1. Cr1 Li1 Rb1 Te3 [P21/m]: r²SCAN+rVV10 density of states at the Fermi level with spin-orbit coupling 0.27 per eV per atom
2. Sb1 Se3 Si1 [R-3]: r²SCAN+rVV10 avg. Bader vol. (Sb) 22.6 Å3, avg. Bader vol. (Si) 10.8 Å3, avg. Bader vol. (Se) 32.9 Å3
3. Ag1 Br6 Eu1 Fr2 [Fm-3m]: r²SCAN+rVV10 magnitude of ms(Eu) with SOC 6.33 μB, net spin magnetic moment including spin–orbit interaction 5.99 μB per formula unit
4. I6 Mo1 Tl2 [R-3]: HSE06 magnitude of the largest Mo magnetic moment within atomic spheres 2.16 μB
5. CsK2BS3 [Pmmn]: r²SCAN+rVV10 avg. Bader vol. (Cs) 44.2 Å3, avg. Bader vol. (K) 21.7 Å3, avg. Bader vol. (B) 4.8 Å3, avg. Bader vol. (S) 39.7 Å3
6. Cl6 Ge1 Mn1 Rb2 [Fm-3m]: HSE06 computed minimum direct energy gap 3.53 eV
7. Cu1 Ni2 Zn5 [I4/mmm]: r2SCAN formation energy from the elements -0.16 eV atom⁻¹
8. Cu1 O11 V4 [Cm]: HSE06 computed minimum direct energy gap 2.78 eV